Simulation summary

At the r2SCAN on r2SCAN+rVV10 geometries level, one Xe atom in organosilicate glass (SiCOH) with one methyl group to three Si (modelled as Si30C10O55H30) (at one cell's bottleneck, centred 2.05 Å from the nearest atom of the undisturbed glass, closest contact Xe to H 2.82 Å) (remark: not checked against measurements; the glass is a bond-switching model) shows an activation energy of permeability (peak of the lowest-barrier path across the glass, gas-phase reference) of 1.12 eV and an activation energy for diffusion, from the most stable site to the top of the easiest path through the glass of 1.08 eV. At the PBE0-D3(BJ) on r2SCAN+rVV10 geometries level, one He atom in H-containing amorphous SiBCN (8 at.% H, simulated as Si28B24N54C8H10) (remark: not checked against measurements; the glass is a bond-switching model) shows a median permeation barrier over 5 cells (highest point on the lowest-barrier path through the glass, relative to the free gas) of 0.22 eV and a median diffusion activation energy E_D (5 cells, maximum along the most favourable pathway through the glass, measured from the most stable site) of 0.27 eV. According to rev-vdW-DF2 on r2SCAN+rVV10 geometries, one Ar atom in SiO2 (amorphous, densified) (at one cell's limiting aperture, a ring window of 8 Si and 8 O atoms, centered 1.9 Å from the closest atom of the undeformed glass, nearest contact Ar–O 2.49 Å) (remark: not checked against measurements; the glass is a bond-switching model) has an activation energy of permeability (peak of the lowest-barrier path across the glass, gas-phase reference) of 1.67 eV and an activation energy for diffusion, from the most stable site to the top of the easiest path through the glass of 1.84 eV. At the r2SCAN on r2SCAN+rVV10 geometries level, one triplet O2 molecule in H-free amorphous silicon oxycarbide with 9 at.% C (Si42C10O64 model) (at the bottleneck of one cell, ring of 6 Si, 1 C and 5 O atoms, centered 1.7 Å from the nearest atom of the unperturbed glass, shortest contact O–O 2.31 Å) (remark: not checked against measurements; the glass is a bond-switching model; the search can miss sites where the gas takes an electron or reacts) shows an activation energy of permeability (peak of the lowest-barrier path across the glass, gas-phase reference) of 2.42 eV and an activation energy for diffusion, from the most stable site to the top of the easiest path through the glass of 2.52 eV. At the rev-vdW-DF2 on r2SCAN+rVV10 geometries level, one Ne atom in hydrogenated amorphous silicon carbonitride (SiCN:H) with 39% H (modelled as Si36N22C28H54) (remark: not checked against measurements; the glass is a bond-switching model) shows a median permeation barrier over 5 cells (highest point on the lowest-barrier path through the glass, relative to the free gas) of 0.21 eV and a median diffusion activation energy E_D (5 cells, maximum along the most favourable pathway through the glass, measured from the most stable site) of 0.28 eV. At the PBE0-D3(BJ) on r2SCAN+rVV10 geometries level, one H2 molecule in HfSiO4 in non-crystalline form (bottleneck geometry for a single cell: centre to nearest atom of the empty glass 2.06 Å, ring composition 3 Hf, 2 Si and 5 O, shortest guest–glass separation H···O 2.22 Å) (remark: not checked against measurements; a learned potential made the glass; the top is approximate, as no saddle converged) shows an activation energy of permeability (peak of the lowest-barrier path across the glass, gas-phase reference) of 0.53 eV and an activation energy for diffusion, from the most stable site to the top of the easiest path through the glass of 0.72 eV. At the rev-vdW-DF2 on r2SCAN+rVV10 geometries level, one CO molecule in phosphorus-doped oxide (PSG) with 1 P per 8 Si (Si32P4O74 cell) (bottleneck geometry for a single cell: centre to nearest atom of the empty glass 2.13 Å, ring composition 9 Si, 1 P and 10 O, shortest guest–glass separation C···O 2.47 Å) (remark: not checked against measurements; the glass is a bond-switching model) shows an activation energy of permeability (peak of the lowest-barrier path across the glass, gas-phase reference) of 0.90 eV and an activation energy for diffusion, from the most stable site to the top of the easiest path through the glass of 1.08 eV. At the PBE0-D3(BJ) on r2SCAN+rVV10 geometries level, one CO molecule in amorphous SiO2 with one OH group per six Si atoms (Si36O75H6 model) (at the migration bottleneck of one glass model, centred 2.33 Å from the nearest atom before gas insertion, tightest contact 2.58 Å from guest C to host O) (remark: not checked against measurements; the glass is a bond-switching model; what the saddle joins is unconfirmed) shows an activation energy of permeability (peak of the lowest-barrier path across the glass, gas-phase reference) of 0.34 eV and an activation energy for diffusion, from the most stable site to the top of the easiest path through the glass of 0.68 eV. According to rev-vdW-DF2 on r2SCAN+rVV10 geometries, one triplet O2 molecule in BPSG with an atomic ratio B:P:Si = 3:2:14 (modeled as Si28B6P4O75) (at one cell's bottleneck, in a ring of 5 Si, 1 B, 1 P and 7 O atoms, centred 1.99 Å from the nearest atom of the undisturbed glass, closest contact O to O 2.50 Å) (remark: not checked against measurements; the glass is a bond-switching model; the search can miss sites where the gas takes an electron or reacts) has an activation energy of permeability (peak of the lowest-barrier path across the glass, gas-phase reference) of 0.61 eV and an activation energy for diffusion, from the most stable site to the top of the easiest path through the glass of 0.81 eV. At the PBE0-D3(BJ) on r2SCAN+rVV10 geometries level, one CH4 molecule in hydrogenated a-SiCN containing 21 atom % H (Si46N32C26H28 supercell) (bottleneck of a single cell, ring of 11 Si + 5 C + 6 N, center 1.82 Å from nearest unperturbed host atom, min. contact H–H 1.73 Å) (remark: not checked against measurements; the glass is a bond-switching model; for the intact gas, which may also react with the glass) shows an activation energy of permeability (peak of the lowest-barrier path across the glass, gas-phase reference) of 0.83 eV. At the r2SCAN on r2SCAN+rVV10 geometries level, one Ar atom in OSG network (SiCOH) of composition Si27C18O45H54 with 1.5 silicon atoms per CH3 group (remark: not checked against measurements; the glass is a bond-switching model; in some cells what the saddle joins is unconfirmed, or the top is approximate, as no saddle converged) shows a median permeation barrier over 5 cells (highest point on the lowest-barrier path through the glass, relative to the free gas) of 0.34 eV and a median diffusion activation energy E_D (5 cells, maximum along the most favourable pathway through the glass, measured from the most stable site) of 0.36 eV. According to PBE0-D3(BJ) on r2SCAN+rVV10 geometries, one NH3 molecule in H-containing amorphous SiOCN (11 at.% H, simulated as Si40O40N18C10H14) (bottleneck of a single cell, ring of 10 Si + 3 N + 7 O, center 2.12 Å from nearest unperturbed host atom, min. contact H–H 1.96 Å) (remark: not checked against measurements; the glass is a bond-switching model) has an activation energy of permeability (peak of the lowest-barrier path across the glass, gas-phase reference) of -0.29 eV and an activation energy for diffusion, from the most stable site to the top of the easiest path through the glass of 0.38 eV. According to PBE0-D3(BJ) on r2SCAN+rVV10 geometries, one N2 molecule in a-C:H with a hydrogen content of 36 at.% (simulation cell C96H54) (remark: not checked against measurements; the glass is a bond-switching model; for the intact gas, which may also react with the glass) has a median permeation barrier over 5 cells (highest point on the lowest-barrier path through the glass, relative to the free gas) of 1.85 eV and a median diffusion activation energy E_D (5 cells, maximum along the most favourable pathway through the glass, measured from the most stable site) of 1.68 eV. At the rev-vdW-DF2 on r2SCAN+rVV10 geometries level, one triplet O2 molecule in Si36F8O68 model of FSG (SiOF) containing 7 atom % F (at the bottleneck of one simulation cell, in a ring of 7 Si and 7 O, centered 2.06 Å from the nearest atom of the unperturbed glass, shortest O–O contact 2.57 Å) (remark: not checked against measurements; the glass is a bond-switching model; the search can miss sites where the gas takes an electron or reacts) shows an activation energy of permeability (peak of the lowest-barrier path across the glass, gas-phase reference) of 0.49 eV and an activation energy for diffusion, from the most stable site to the top of the easiest path through the glass of 0.76 eV. According to r2SCAN+rVV10, one H2 molecule in OSG network (SiCOH) of composition Si22C22O33H66 with as many CH3 groups as silicon atoms (at the migration bottleneck of one glass model, centred 1.32 Å from the nearest atom before gas insertion, tightest contact 2.02 Å from guest H to host H) (remark: not checked against measurements; the glass is a bond-switching model) has an activation energy of permeability (peak of the lowest-barrier path across the glass, gas-phase reference) of 0.27 eV, an activation energy for diffusion, from the most stable site to the top of the easiest path through the glass of 0.34 eV and a zero-point vibrational energy correction to the permeation barrier height of 0.08 eV. According to r2SCAN on r2SCAN+rVV10 geometries, one He atom in Ga2O3 in non-crystalline form (at one cell's limiting aperture, a ring window of 4 Ga and 4 O atoms, centered 1.59 Å from the closest atom of the undeformed glass, nearest contact He–O 2.06 Å) (remark: not checked against measurements; a learned potential made the glass) has an activation energy of permeability (peak of the lowest-barrier path across the glass, gas-phase reference) of 1.46 eV and an activation energy for diffusion, from the most stable site to the top of the easiest path through the glass of 1.32 eV. According to rev-vdW-DF2 on r2SCAN+rVV10 geometries, one Ar atom in Nb2O5 in non-crystalline form (at one cell's limiting aperture, a ring window of 6 Nb and 6 O atoms, centered 2.04 Å from the closest atom of the undeformed glass, nearest contact Ar–O 2.71 Å) (remark: not checked against measurements; a learned potential made the glass; bonds of the glass change) has an activation energy of permeability (peak of the lowest-barrier path across the glass, gas-phase reference) of 0.99 eV and an activation energy for diffusion, from the most stable site to the top of the easiest path through the glass of 1.22 eV. At the rev-vdW-DF2 on r2SCAN+rVV10 geometries level, one HF molecule in a-Si:H (10% H, H12Si108 cell) (limiting constriction of one cell, ring size 7 (all Si), centered 1.93 Å from the closest atom of the pristine network, d_min(H–Si) = 1.87 Å) (remark: not checked against measurements; a learned potential made the glass; for the intact gas, which may also react with the glass) shows an activation energy of permeability (peak of the lowest-barrier path across the glass, gas-phase reference) of 2.36 eV and an activation energy for diffusion, from the most stable site to the top of the easiest path through the glass of 2.75 eV. At the r2SCAN+rVV10 level, one Kr atom in amorphous Si4O5N2 (at one cell's bottleneck, in a ring of 6 Si, 1 N and 5 O atoms, centred 1.96 Å from the nearest atom of the undisturbed glass, closest contact Kr to O 2.61 Å) (remark: not checked against measurements; a learned potential made the glass) shows an activation energy of permeability (peak of the lowest-barrier path across the glass, gas-phase reference) of 3.03 eV, an activation energy for diffusion, from the most stable site to the top of the easiest path through the glass of 3.31 eV and a zero-point vibrational energy correction to the permeation barrier height of 0.02 eV. According to r2SCAN+rVV10, one triplet O2 molecule in hydrogenated silicon nitride glass (SiN:H, H atomic fraction 20%) represented by Si44N62H26 (at the migration bottleneck of one model cell, inside a ring containing 7 Si and 7 N, centre 1.92 Å from the nearest atom of the guest-free glass, minimum guest–host distance 2.18 Å (O–H)) (remark: not checked against measurements; the glass is a bond-switching model; the search can miss sites where the gas takes an electron or reacts; for the intact gas, which may also react with the glass; the gas is partly an ion, which semilocal DFT favours) has an activation energy of permeability (peak of the lowest-barrier path across the glass, gas-phase reference) of 2.17 eV, an activation energy for diffusion, from the most stable site to the top of the easiest path through the glass of 2.02 eV and a zero-point vibrational energy correction to the permeation barrier height of 0.05 eV. According to r2SCAN+rVV10, one N2 molecule in amorphous sp²-BN (at one cell's bottleneck, in a ring of 5 B and 5 N atoms, centred 1.93 Å from the nearest atom of the undisturbed glass, closest contact N to B 1.95 Å) (remark: not checked against measurements; the glass is a bond-switching model; for the intact gas, which may also react with the glass) has an activation energy of permeability (peak of the lowest-barrier path across the glass, gas-phase reference) of 5.51 eV, an activation energy for diffusion, from the most stable site to the top of the easiest path through the glass of 5.92 eV and a zero-point vibrational energy correction to the permeation barrier height of 0.09 eV. According to r2SCAN+rVV10, one He atom in HfO2 in non-crystalline form (at one cell's limiting aperture, a ring window of 4 Hf and 4 O atoms, centered 1.89 Å from the closest atom of the undeformed glass, nearest contact He–O 2.09 Å) (remark: not checked against measurements; a learned potential made the glass; the top is approximate, as no saddle converged) has an activation energy of permeability (peak of the lowest-barrier path across the glass, gas-phase reference) of 1.46 eV, an activation energy for diffusion, from the most stable site to the top of the easiest path through the glass of 1.39 eV and a zero-point vibrational energy correction to the permeation barrier height of 0.08 eV. According to r2SCAN on r2SCAN+rVV10 geometries, one H2 molecule in Al3O3N in non-crystalline form (bottleneck geometry for a single cell: centre to nearest atom of the empty glass 0.94 Å, ring composition 4 Al, 1 N and 3 O, shortest guest–glass separation H···O 1.60 Å) (remark: not checked against measurements; a learned potential made the glass; bonds of the glass change; for the intact gas, which may also react with the glass) has an activation energy of permeability (peak of the lowest-barrier path across the glass, gas-phase reference) of 2.51 eV and an activation energy for diffusion, from the most stable site to the top of the easiest path through the glass of 2.04 eV. According to r2SCAN+rVV10, one HF molecule in hydrogenated amorphous silicon carbide (SiC:H) with 42% H (modelled as Si40C44H60) (at one cell's bottleneck, centred 1.68 Å from the nearest atom of the undisturbed glass, closest contact H to H 1.30 Å) (remark: not checked against measurements; the glass is a bond-switching model) has an activation energy of permeability (peak of the lowest-barrier path across the glass, gas-phase reference) of 0.30 eV, an activation energy for diffusion, from the most stable site to the top of the easiest path through the glass of 0.76 eV and a zero-point vibrational energy correction to the permeation barrier height of 0.05 eV.